Calculated properties

Formula  Space group  Case  Method  Average Fermi velocity [×10⁵ m/s]
Y₂Rh₃Sn₅  Cmc2₁  r2SCAN-relaxed structure, a < c < b  DFT-HSE06  5.68
SrAu3Al2  Pnma  r2SCAN structure, axes b < c < a  DFT-PBEsol  4.99